Relaxed structures from a DFT study of these cases:
- an O vacancy with added H and OH near the interface of SiO2 on Si(001) (model 3)
- an O vacancy near the interface of SiO2 on Si(001) (model 3)

They can include metastable forms and reference structures, such as a clean host or a free molecule. Learned potentials proposed many of the starting structures, and made any amorphous part.

A periodic cell (H8O69Si133, charge +2), relaxed in r2SCAN:
210
Lattice="10.8886 0 0 0 10.8886 0 0.5359 0.1607 30.0152" pbc="T T T"
O 8.334 2.705 0.248
O 2.815 8.2 0.151
Si 4.399 4.111 0.595
Si 1.656 7.108 0.569
Si 3.94 9.322 0.596
Si 1.281 1.282 0.674
Si 7.255 1.564 0.74
Si 7.447 7.371 0.734
Si 9.133 9.098 0.706
Si 9.447 3.782 0.808
Si 2.825 5.418 1.84
Si 2.833 0.044 1.95
Si 5.585 8.21 1.929
Si 5.674 2.774 2.039
Si 8.321 5.524 1.957
Si 0.087 8.216 1.955
Si 8.309 10.843 2.086
Si 0.071 2.627 2.159
Si 4.225 6.77 3.238
Si 4.233 1.388 3.304
Si 1.498 4.098 3.306
Si 1.462 9.575 3.314
Si 6.983 4.166 3.371
Si 9.717 6.795 3.356
Si 6.848 9.567 3.39
Si 9.642 1.278 3.483
Si 2.859 8.163 4.632
Si 2.865 2.743 4.689
Si 0.168 5.441 4.73
Si 5.565 5.48 4.717
Si 8.287 8.17 4.691
Si 5.538 0.047 4.756
Si 8.298 2.745 4.752
Si 0.152 10.85 4.807
Si 1.523 6.824 6.048
Si 4.184 9.525 6.048
Si 1.511 1.379 6.075
Si 6.924 1.395 6.092
Si 4.221 4.101 6.058
Si 9.689 4.083 6.084
Si 6.936 6.826 6.072
Si 9.642 9.501 6.095
Si 8.308 5.446 7.436
Si 2.869 5.467 7.442
Si 0.144 8.151 7.444
Si 5.565 8.192 7.441
Si 2.849 10.889 7.448
Si 0.147 2.721 7.468
Si 5.574 2.754 7.458
Si 8.295 10.903 7.451
Si 4.212 1.379 8.779
Si 9.66 1.362 8.819
Si 1.518 4.091 8.791
Si 6.953 4.099 8.808
Si 4.218 6.828 8.811
Si 9.677 6.791 8.791
Si 1.483 9.531 8.801
Si 6.923 9.554 8.799
Si 8.296 8.159 10.131
Si 2.883 2.741 10.174
Si 8.299 2.727 10.202
Si 11.042 5.429 10.167
Si 5.592 5.462 10.175
Si 2.85 8.192 10.196
Si 5.563 10.933 10.167
Si 11.023 10.883 10.192
Si 1.523 1.375 11.508
Si 4.257 4.092 11.54
Si 9.69 4.083 11.536
Si 1.509 6.779 11.528
Si 6.949 6.825 11.518
Si 9.632 9.499 11.504
Si 4.207 9.595 11.531
Si 6.888 1.399 11.556
Si 8.224 10.841 12.84
Si 2.871 0.073 12.945
Si 11.069 2.708 12.893
Si 8.309 5.447 12.884
Si 2.921 5.452 12.909
Si 10.969 8.095 12.861
Si 5.59 8.226 12.855
Si 5.576 2.778 13.008
Si 9.615 1.304 14.097
Si 1.477 9.469 14.104
Si 1.581 4.063 14.245
Si 4.31 6.859 14.23
Si 7.005 4.15 14.342
Si 9.62 6.765 14.295
Si 6.901 9.529 14.299
Si 4.209 1.436 14.409
Si 10.921 10.738 15.422
Si 2.87 8.198 15.498
Si 8.401 2.667 15.568
Si 11.056 5.367 15.557
Si 5.821 5.744 15.666
Si 8.29 8.184 15.678
Si 5.594 10.924 15.715
Si 3.051 3.009 15.808
O 1.081 0.919 16.088
H 11.015 8.118 16.27
Si 1.192 7.121 16.68
Si 10.123 3.649 16.824
Si 4.319 4.601 16.918
Si 4.015 9.638 16.905
Si 7.311 1.129 16.977
Si 9.466 9.716 16.971
Si 0.836 2.001 17.275
O 2.345 2.619 17.283
Si 6.942 7.111 17.288
O 8.385 10.873 17.429
O 3.19 5.619 17.57
H 3.082 10.545 17.631
O 5.143 3.894 18.12
H 9.737 4.066 18.18
O 6.878 1.935 18.323
O 1.079 7.224 18.317
H 3.375 6.019 18.431
Si 5.381 8.518 18.397
O 9.962 9.016 18.373
O 11.212 1.161 18.554
Si 6.408 3.349 18.95
O 7.623 4.431 18.965
O 9.571 6.442 19.025
Si 10.613 7.694 19.084
Si 8.006 6.006 19.187
O 5.987 9.793 19.247
O 4.719 7.492 19.517
Si 10.936 1.202 20.152
O 5.883 3.108 20.437
O 9.344 1.146 20.502
O 11.037 8.108 20.581
O 0.692 2.582 20.651
Si 5.661 10.385 20.735
O 4.686 0.781 20.769
O 7.693 6.328 20.753
O 0.724 10.756 20.788
O 3.281 2.962 21.007
Si 4.534 7.654 21.141
Si 4.733 2.327 21.261
O 1.589 4.947 21.39
O 7.057 10.847 21.37
O 3.006 7.252 21.469
O 4.91 9.182 21.531
Si 10.959 9.447 21.494
Si 1.797 3.328 21.557
Si 8.603 0.256 21.651
O 9.385 9.734 21.757
O 5.48 6.655 21.971
Si 6.978 6.099 22.198
Si 2.31 6.059 22.317
O 6.969 4.542 22.659
O 5.206 2.502 22.803
O 0.831 9.186 22.887
O 8.71 1.04 23.05
O 1.534 2.798 23.057
O 3.467 5.245 23.106
O 1.334 6.673 23.438
O 7.655 6.967 23.384
Si 6.191 3.494 23.632
H 1.984 3.21 23.802
Si 0.655 8.026 23.997
O 9.996 7.709 24.221
Si 8.075 1.222 24.514
O 7.186 2.574 24.512
Si 3.904 5.127 24.645
O 5.321 4.37 24.681
Si 8.563 7.205 24.699
O 7.187 10.795 24.905
O 2.73 4.211 25.3
O 4.021 6.581 25.331
O 1.298 8.503 25.386
O 9.307 1.419 25.546
O 8.703 5.798 25.513
O 7.965 8.357 25.68
O 5.443 8.824 25.707
H 2.766 10.544 25.77
Si 6.89 9.547 25.901
O 0.75 2.682 26.154
Si 4.544 7.665 26.413
Si 2.13 9.404 26.437
Si 10.152 2.231 26.644
Si 2.029 3.56 26.595
O 9.358 3.606 27.003
Si 8.964 5.182 26.982
O 3.27 8.418 27.078
O 3.117 2.609 27.32
O 5.293 4.149 27.418
O 6.937 10.174 27.409
O 5.405 6.835 27.524
O 1.637 4.771 27.588
O 1.13 9.974 27.587
O 5.38 1.446 27.73
O 10.179 6.031 27.681
O 7.609 5.357 27.845
O 10.359 1.2 27.894
Si 4.566 2.815 27.99
Si 6.023 5.446 28.081
Si 6.16 0.226 28.46
Si 0.579 5.533 28.526
Si 11.021 10.768 28.567
O 9.903 9.732 29.155
O 1.377 6.736 29.267
H 7.691 7.293 29.32
O 5.106 10.193 29.288
O 7.22 0.917 29.47
O 4.401 3.104 29.589
O 10.92 4.47 29.613
H 2.326 2.351 29.661
O 5.758 5.362 29.697
O 0.906 0.318 29.927

A periodic cell (H8O69Si133), relaxed in r2SCAN:
210
Lattice="10.8886 0 0 0 10.8886 0 0.5359 0.1607 30.0152" pbc="T T T"
O 8.322 2.7 0.241
O 2.815 8.188 0.152
Si 4.398 4.098 0.634
Si 1.663 7.093 0.606
Si 3.931 9.312 0.629
Si 1.288 1.281 0.715
Si 9.142 9.096 0.744
Si 7.25 1.559 0.771
Si 9.438 3.77 0.826
Si 7.452 7.376 0.766
Si 2.823 5.406 1.852
Si 5.579 8.208 1.945
Si 2.831 0.032 1.972
Si 8.326 5.515 1.962
Si 0.093 8.202 1.966
Si 5.676 2.765 2.056
Si 8.301 10.842 2.097
Si 0.046 2.614 2.175
Si 4.229 1.382 3.333
Si 1.49 4.083 3.325
Si 4.223 6.761 3.266
Si 1.456 9.565 3.347
Si 6.985 4.162 3.397
Si 9.715 6.787 3.374
Si 6.843 9.564 3.413
Si 9.632 1.265 3.521
Si 2.853 8.153 4.639
Si 2.859 2.737 4.697
Si 0.162 5.433 4.737
Si 5.562 5.467 4.725
Si 8.283 8.164 4.692
Si 5.534 0.04 4.77
Si 8.293 2.738 4.761
Si 0.148 10.845 4.818
Si 1.506 1.374 6.097
Si 6.917 1.393 6.116
Si 4.213 4.094 6.082
Si 9.681 4.076 6.102
Si 1.517 6.817 6.067
Si 6.932 6.822 6.087
Si 4.175 9.518 6.068
Si 9.634 9.492 6.112
Si 8.3 5.442 7.436
Si 2.859 5.46 7.445
Si 0.133 8.147 7.447
Si 5.561 8.186 7.44
Si 0.14 2.717 7.468
Si 5.566 2.748 7.466
Si 2.843 10.887 7.45
Si 8.291 10.896 7.452
Si 4.204 1.373 8.8
Si 9.654 1.359 8.831
Si 1.507 4.085 8.807
Si 6.946 4.096 8.825
Si 4.213 6.822 8.82
Si 9.666 6.786 8.804
Si 1.475 9.529 8.812
Si 6.914 9.551 8.811
Si 8.281 8.154 10.129
Si 2.873 2.738 10.175
Si 8.29 2.721 10.2
Si 11.025 5.423 10.161
Si 5.58 5.459 10.174
Si 2.847 8.191 10.183
Si 5.559 10.931 10.168
Si 11.021 10.887 10.188
Si 1.526 1.369 11.53
Si 9.681 4.074 11.546
Si 1.504 6.774 11.515
Si 6.932 6.82 11.532
Si 9.619 9.507 11.492
Si 4.208 9.586 11.537
Si 6.878 1.398 11.573
Si 4.248 4.089 11.554
Si 10.96 8.098 12.812
Si 8.222 10.845 12.837
Si 11.074 2.721 12.888
Si 8.27 5.416 12.877
Si 2.913 5.463 12.901
Si 5.58 8.227 12.864
Si 2.892 10.955 12.946
Si 5.556 2.775 13.019
Si 9.605 1.327 14.093
Si 1.46 9.465 14.071
Si 9.593 6.778 14.226
Si 1.578 4.088 14.257
Si 4.259 6.895 14.25
Si 6.888 9.545 14.307
Si 6.953 4.16 14.382
Si 4.206 1.432 14.452
Si 10.935 10.752 15.345
Si 10.996 5.42 15.491
Si 2.793 8.227 15.513
Si 8.354 2.649 15.578
Si 8.267 8.133 15.613
Si 5.729 5.764 15.712
Si 3.048 3.027 15.84
Si 5.611 10.936 15.773
O 1.089 0.87 16.122
Si 10.111 3.662 16.742
Si 1.64 6.614 16.744
Si 9.528 9.624 16.819
H 2.667 5.569 16.882
Si 4.02 9.619 16.925
Si 4.562 4.33 17.032
Si 7.412 1.05 17.055
Si 0.793 2.011 17.233
O 2.296 2.639 17.307
Si 6.955 7.095 17.28
O 8.463 10.732 17.368
O 5.768 3.301 17.488
H 3.128 10.528 17.701
H 9.796 4.072 18.121
O 10.156 8.9 18.148
O 1.159 7.056 18.249
Si 5.428 8.521 18.394
O 11.129 1.238 18.544
O 4.021 4.916 18.469
O 7.315 1.722 18.561
Si 6.662 3.178 18.831
H 3.551 4.301 19.046
O 7.729 4.39 18.99
O 9.612 6.412 18.997
Si 10.71 7.609 18.957
Si 8.042 5.986 19.152
O 6.053 9.809 19.236
O 4.802 7.54 19.554
Si 10.909 1.242 20.139
O 5.777 3.168 20.167
O 11.12 8.107 20.44
O 4.687 0.81 20.65
O 9.341 1.198 20.566
O 0.68 2.608 20.668
O 7.711 6.349 20.713
Si 5.675 10.417 20.696
O 0.704 10.772 20.721
O 3.265 3.011 20.853
Si 4.726 2.368 21.087
Si 4.575 7.7 21.148
O 1.604 4.972 21.396
Si 10.947 9.425 21.359
O 7.034 10.916 21.396
Si 1.816 3.353 21.525
O 3.05 7.283 21.49
O 4.912 9.247 21.531
O 9.348 9.664 21.549
Si 8.607 0.213 21.631
O 5.531 6.735 22.018
Si 7.019 6.133 22.165
Si 2.339 6.09 22.315
O 5.217 2.557 22.617
O 6.981 4.563 22.59
O 0.761 9.183 22.785
O 1.667 2.779 23.021
O 8.808 0.834 23.102
O 3.479 5.254 23.105
O 1.342 6.708 23.418
O 7.752 6.95 23.358
Si 6.2 3.481 23.519
H 2.07 3.224 23.774
Si 0.671 8.077 23.955
O 7.202 2.513 24.332
O 10.036 7.75 24.299
Si 8.085 1.166 24.498
O 5.329 4.293 24.619
Si 3.929 5.09 24.638
Si 8.594 7.209 24.714
O 7.154 10.788 24.937
O 2.743 4.185 25.29
O 4.073 6.529 25.341
O 1.394 8.637 25.267
O 8.729 5.802 25.524
O 9.276 1.44 25.555
O 7.943 8.348 25.674
O 5.424 8.807 25.733
Si 6.869 9.535 25.933
H 2.871 10.589 25.907
O 0.749 2.674 26.145
Si 4.54 7.631 26.435
Si 2.161 9.427 26.449
Si 2.028 3.552 26.598
Si 10.149 2.228 26.654
O 9.367 3.609 27.005
Si 8.975 5.186 27.003
O 3.237 8.358 27.067
O 3.118 2.609 27.325
O 5.294 4.142 27.413
O 6.922 10.159 27.435
O 1.623 4.773 27.567
O 5.403 6.821 27.551
O 1.096 9.944 27.557
O 5.375 1.435 27.733
O 10.185 6.032 27.702
O 7.606 5.353 27.838
O 10.361 1.182 27.88
Si 4.568 2.808 28.007
Si 6.024 5.43 28.108
Si 6.148 0.219 28.494
Si 0.584 5.517 28.554
Si 11.027 10.757 28.577
O 9.915 9.736 29.182
O 1.389 6.709 29.288
H 7.697 7.304 29.348
O 5.086 10.188 29.302
O 7.21 0.917 29.484
O 4.413 3.101 29.594
O 10.917 4.433 29.607
H 2.343 2.382 29.734
O 5.768 5.337 29.712
O 0.962 0.326 29.887

A periodic cell (H8O69Si133), relaxed in r2SCAN:
210
Lattice="10.8886 0 0 0 10.8886 0 0.5359 0.1607 30.0152" pbc="T T T"
O 2.816 8.195 0.144
O 8.323 2.708 0.241
Si 4.41 4.109 0.633
Si 1.662 7.104 0.602
Si 3.936 9.318 0.62
Si 1.292 1.292 0.714
Si 9.147 9.104 0.741
Si 7.253 1.566 0.772
Si 9.438 3.778 0.827
Si 7.457 7.383 0.762
Si 2.825 5.413 1.843
Si 5.581 8.213 1.938
Si 2.835 0.037 1.966
Si 8.329 5.524 1.962
Si 0.097 8.211 1.966
Si 5.682 2.773 2.057
Si 8.305 10.848 2.095
Si 0.047 2.621 2.174
Si 4.231 1.389 3.327
Si 1.493 4.09 3.319
Si 4.226 6.765 3.26
Si 1.461 9.571 3.345
Si 6.991 4.169 3.396
Si 9.718 6.794 3.373
Si 6.844 9.569 3.407
Si 9.634 1.27 3.519
Si 2.856 8.155 4.635
Si 2.86 2.742 4.692
Si 0.166 5.437 4.733
Si 5.565 5.472 4.719
Si 8.283 8.17 4.689
Si 5.534 0.044 4.763
Si 8.296 2.742 4.758
Si 0.148 10.849 4.816
Si 1.507 1.379 6.092
Si 6.915 1.398 6.108
Si 4.217 4.097 6.074
Si 9.684 4.08 6.098
Si 1.521 6.817 6.066
Si 6.933 6.827 6.081
Si 4.176 9.521 6.062
Si 9.632 9.498 6.112
Si 8.3 5.445 7.428
Si 2.868 5.459 7.441
Si 11.02 8.147 7.44
Si 5.561 8.189 7.435
Si 2.839 10.886 7.442
Si 8.284 10.904 7.449
Si 0.142 2.72 7.464
Si 5.562 2.748 7.46
Si 4.2 1.367 8.791
Si 9.649 1.365 8.826
Si 1.52 4.078 8.801
Si 6.945 4.099 8.812
Si 4.213 6.828 8.818
Si 9.669 6.782 8.799
Si 1.468 9.531 8.805
Si 6.91 9.555 8.807
Si 11.049 5.424 10.148
Si 8.288 8.161 10.116
Si 2.864 2.712 10.178
Si 8.292 2.737 10.191
Si 5.584 5.46 10.163
Si 2.837 8.194 10.179
Si 5.541 10.922 10.167
Si 11.004 10.882 10.181
Si 1.501 1.343 11.539
Si 6.878 1.396 11.541
Si 4.237 4.086 11.525
Si 9.711 4.082 11.528
Si 1.498 6.785 11.524
Si 6.941 6.832 11.511
Si 9.62 9.498 11.502
Si 4.174 9.589 11.549
Si 8.353 5.484 12.834
Si 5.561 8.215 12.838
Si 8.206 10.842 12.817
Si 11.056 2.698 12.897
Si 2.907 5.452 12.883
Si 10.965 8.107 12.851
Si 5.556 2.771 12.967
Si 2.811 10.903 12.988
Si 9.609 1.264 14.105
Si 1.554 4.093 14.242
Si 7.054 4.153 14.218
Si 4.295 6.839 14.228
Si 1.434 9.381 14.233
Si 9.618 6.822 14.308
Si 6.861 9.541 14.266
Si 4.152 1.441 14.37
Si 8.371 2.693 15.483
Si 5.919 5.715 15.54
Si 10.878 10.719 15.497
Si 11.024 5.402 15.559
Si 2.821 8.045 15.614
Si 5.507 10.919 15.65
Si 8.255 8.241 15.666
Si 3.041 3.029 15.777
O 1.06 0.91 16.119
Si 7.141 1.258 16.849
Si 10.075 3.656 16.775
Si 4.405 4.617 16.764
Si 3.971 9.614 16.893
H 3.556 5.791 17.041
Si 1.414 6.707 17.012
Si 9.276 9.854 17.01
Si 0.818 2.049 17.249
Si 6.898 7.119 17.232
O 2.332 2.655 17.257
O 8.229 0.164 17.363
H 3.036 10.518 17.621
O 0.518 7.909 17.683
H 9.66 4.059 18.13
O 6.644 2.073 18.171
O 4.998 4.133 18.211
O 1.74 5.735 18.3
Si 5.357 8.523 18.372
O 9.461 9.213 18.526
O 11.196 1.249 18.564
Si 6.283 3.46 18.908
O 7.56 4.47 18.946
Si 10.359 7.915 18.913
H 2.326 6.034 19.004
O 9.517 6.521 18.957
Si 7.956 6.048 19.134
O 5.996 9.777 19.243
O 4.711 7.504 19.514
Si 10.908 1.249 20.149
O 11.085 8.194 20.336
O 5.832 3.135 20.409
O 9.319 1.15 20.501
O 0.634 2.617 20.713
O 7.691 6.353 20.725
Si 5.664 10.373 20.719
O 4.699 0.777 20.755
O 0.724 10.807 20.769
O 3.244 2.913 21.034
Si 4.542 7.657 21.13
Si 4.721 2.322 21.245
O 1.609 4.947 21.418
Si 10.977 9.442 21.373
O 7.055 10.822 21.382
O 3.017 7.232 21.472
O 4.896 9.188 21.531
Si 8.61 0.213 21.63
Si 1.777 3.326 21.591
O 9.4 9.688 21.669
O 5.495 6.673 21.976
Si 6.995 6.113 22.174
Si 2.339 6.048 22.347
O 6.978 4.553 22.631
O 0.848 9.11 22.749
O 5.218 2.502 22.781
O 8.755 0.941 23.058
O 1.521 2.82 23.101
O 3.497 5.232 23.125
O 7.693 6.964 23.364
O 1.36 6.662 23.467
Si 6.215 3.489 23.6
H 1.994 3.22 23.838
Si 0.675 8.044 23.949
O 10.018 7.743 24.215
O 7.233 2.561 24.441
Si 8.103 1.198 24.504
O 5.356 4.345 24.675
Si 3.939 5.106 24.665
Si 8.587 7.217 24.69
O 7.187 10.801 24.925
O 2.761 4.197 25.322
O 4.061 6.565 25.334
O 1.342 8.616 25.286
O 9.331 1.422 25.531
O 8.739 5.815 25.504
O 7.97 8.365 25.664
O 5.447 8.822 25.729
H 2.828 10.589 25.838
Si 6.893 9.551 25.924
O 0.765 2.687 26.165
Si 4.547 7.657 26.429
Si 2.142 9.435 26.429
Si 10.162 2.233 26.648
Si 2.043 3.56 26.622
O 9.358 3.609 26.978
Si 8.976 5.19 26.981
O 3.244 8.396 27.05
O 3.126 2.606 27.344
O 5.293 4.15 27.421
O 6.942 10.173 27.427
O 5.397 6.832 27.545
O 1.1 9.968 27.55
O 1.643 4.78 27.593
O 5.389 1.441 27.731
O 10.192 6.027 27.684
O 7.607 5.367 27.815
O 10.356 1.197 27.886
Si 4.58 2.811 28.015
Si 6.026 5.442 28.101
Si 6.16 0.224 28.49
Si 0.583 5.527 28.555
Si 11.029 10.771 28.576
O 9.923 9.744 29.179
O 1.376 6.728 29.288
H 7.707 7.307 29.344
O 5.098 10.186 29.292
O 7.216 0.92 29.487
O 4.432 3.1 29.603
O 10.911 4.445 29.607
H 2.35 2.397 29.739
O 5.778 5.348 29.707
O 0.967 0.339 29.884

A periodic cell (H8O69Si133), relaxed in r2SCAN:
210
Lattice="10.8886 0 0 0 10.8886 0 0.5359 0.1607 30.0152" pbc="T T T"
O 2.815 8.198 0.147
O 8.324 2.711 0.242
Si 4.398 4.115 0.632
Si 1.659 7.108 0.602
Si 3.935 9.321 0.622
Si 1.286 1.295 0.713
Si 9.141 9.103 0.743
Si 7.252 1.57 0.77
Si 9.435 3.783 0.83
Si 7.452 7.384 0.765
Si 2.82 5.419 1.846
Si 5.58 8.217 1.94
Si 2.834 0.043 1.962
Si 8.325 5.526 1.964
Si 0.094 8.214 1.966
Si 5.678 2.778 2.052
Si 8.304 10.851 2.094
Si 0.05 2.63 2.173
Si 4.231 1.392 3.324
Si 1.493 4.096 3.322
Si 4.225 6.769 3.26
Si 1.461 9.576 3.34
Si 6.987 4.17 3.395
Si 9.717 6.796 3.373
Si 6.845 9.572 3.407
Si 9.637 1.273 3.514
Si 2.858 8.163 4.631
Si 2.862 2.745 4.69
Si 0.166 5.441 4.734
Si 5.564 5.476 4.719
Si 8.285 8.173 4.688
Si 5.537 0.049 4.762
Si 8.298 2.745 4.754
Si 0.153 10.854 4.813
Si 1.511 1.382 6.09
Si 6.922 1.4 6.106
Si 4.217 4.101 6.073
Si 9.687 4.082 6.097
Si 1.523 6.826 6.059
Si 6.936 6.828 6.081
Si 4.181 9.525 6.06
Si 9.639 9.5 6.106
Si 8.305 5.448 7.428
Si 2.866 5.469 7.435
Si 0.138 8.152 7.437
Si 5.566 8.193 7.434
Si 2.846 10.89 7.441
Si 8.294 10.904 7.443
Si 0.147 2.723 7.463
Si 5.57 2.754 7.454
Si 4.211 1.376 8.785
Si 9.659 1.361 8.823
Si 1.517 4.093 8.796
Si 6.951 4.099 8.811
Si 4.218 6.829 8.813
Si 9.676 6.79 8.794
Si 1.479 9.531 8.803
Si 6.923 9.555 8.801
Si 8.295 8.16 10.117
Si 2.88 2.74 10.158
Si 8.298 2.728 10.187
Si 11.039 5.429 10.153
Si 5.589 5.462 10.159
Si 2.848 8.194 10.179
Si 5.563 10.932 10.154
Si 11.021 10.883 10.179
Si 1.522 1.376 11.505
Si 4.255 4.091 11.533
Si 9.69 4.082 11.531
Si 1.507 6.781 11.52
Si 6.946 6.824 11.51
Si 9.632 9.498 11.499
Si 4.207 9.595 11.526
Si 6.891 1.394 11.551
Si 10.969 8.094 12.841
Si 5.588 8.226 12.833
Si 8.226 10.842 12.825
Si 2.871 0.073 12.925
Si 11.066 2.711 12.871
Si 8.305 5.446 12.86
Si 2.92 5.453 12.887
Si 5.574 2.776 12.986
Si 9.621 1.3 14.089
Si 1.476 9.468 14.094
Si 1.582 4.063 14.231
Si 4.31 6.859 14.216
Si 7.004 4.148 14.325
Si 9.617 6.761 14.276
Si 6.9 9.525 14.284
Si 4.21 1.435 14.398
Si 10.923 10.736 15.402
Si 8.394 2.666 15.543
Si 11.053 5.367 15.531
Si 2.869 8.196 15.479
Si 5.819 5.737 15.643
Si 8.288 8.178 15.655
Si 5.595 10.921 15.696
Si 3.048 3.006 15.784
O 1.087 0.891 16.11
H 11.012 8.118 16.264
Si 1.19 7.118 16.657
Si 10.121 3.646 16.795
Si 4.322 4.591 16.892
Si 4.017 9.634 16.891
Si 9.464 9.709 16.94
Si 7.315 1.125 16.954
Si 0.835 2.008 17.256
O 2.344 2.622 17.271
Si 6.939 7.107 17.272
O 8.389 10.869 17.418
O 3.199 5.598 17.575
H 3.095 10.539 17.635
O 5.151 3.881 18.098
H 9.735 4.061 18.153
O 6.89 1.923 18.317
O 1.077 7.218 18.301
H 3.427 6.043 18.402
Si 5.383 8.514 18.374
O 9.957 9.016 18.359
O 11.216 1.196 18.564
Si 6.413 3.34 18.928
O 7.624 4.424 18.973
O 9.569 6.44 19.026
Si 10.611 7.693 19.057
Si 8 6.006 19.168
O 5.995 9.779 19.249
O 4.717 7.491 19.511
Si 10.929 1.21 20.15
O 5.879 3.1 20.419
O 9.337 1.149 20.506
O 11.038 8.106 20.56
O 0.679 2.577 20.696
O 7.692 6.326 20.746
Si 5.659 10.378 20.723
O 4.681 0.774 20.762
O 0.713 10.756 20.781
O 3.277 2.954 21.007
Si 4.536 7.652 21.13
Si 4.734 2.322 21.245
O 1.591 4.941 21.407
O 7.047 10.85 21.375
O 3.009 7.248 21.472
O 4.906 9.181 21.53
Si 10.949 9.441 21.472
Si 8.597 0.249 21.646
Si 1.801 3.323 21.575
O 9.373 9.722 21.735
O 5.483 6.658 21.969
Si 6.981 6.1 22.188
Si 2.313 6.06 22.325
O 6.965 4.542 22.652
O 5.207 2.498 22.788
O 0.816 9.184 22.871
O 8.716 1.016 23.055
O 1.563 2.799 23.081
O 3.467 5.249 23.119
O 1.33 6.679 23.437
O 7.66 6.96 23.383
Si 6.189 3.489 23.622
H 2.002 3.226 23.824
Si 0.65 8.034 23.993
O 9.992 7.716 24.224
Si 8.081 1.216 24.518
O 7.19 2.568 24.493
O 5.319 4.357 24.677
Si 3.907 5.125 24.659
Si 8.56 7.205 24.705
O 7.188 10.796 24.916
O 2.728 4.216 25.313
O 4.036 6.58 25.334
O 1.304 8.522 25.37
O 9.316 1.428 25.539
O 8.707 5.802 25.519
O 7.958 8.36 25.678
O 5.44 8.828 25.723
H 2.776 10.544 25.787
Si 6.886 9.553 25.923
O 0.753 2.689 26.168
Si 4.545 7.663 26.43
Si 2.125 9.407 26.447
Si 2.032 3.566 26.619
Si 10.153 2.232 26.656
O 9.351 3.606 26.995
Si 8.968 5.186 26.995
O 3.258 8.407 27.075
O 3.126 2.614 27.326
O 5.298 4.15 27.422
O 6.936 10.182 27.422
O 5.406 6.831 27.532
O 1.639 4.779 27.6
O 1.112 9.975 27.576
O 5.379 1.444 27.738
O 10.19 6.028 27.68
O 7.608 5.364 27.844
O 10.352 1.192 27.89
Si 4.573 2.817 28.013
Si 6.024 5.444 28.105
Si 6.156 0.228 28.491
Si 0.579 5.533 28.555
Si 11.022 10.77 28.588
O 9.913 9.738 29.179
O 1.373 6.736 29.286
H 7.7 7.311 29.346
O 5.101 10.186 29.295
O 7.216 0.925 29.484
O 4.413 3.111 29.599
O 10.905 4.455 29.611
H 2.335 2.382 29.715
O 5.76 5.359 29.709
O 0.939 0.339 29.909
